Simulation summary

Rh(C2H4)2Cp adsorbed on Rh(111) precovered with 5.1 O per nm² (A = 1.57 nm²) was studied in rev-vdW-DF2, where its d_min(C–Rh), adsorbate C to surface Rh equals 2.26 Å, its d_max(Rh-C) within the adsorbate equals 2.33 Å and its longest intra-adsorbate C-C bond length equals 1.47 Å.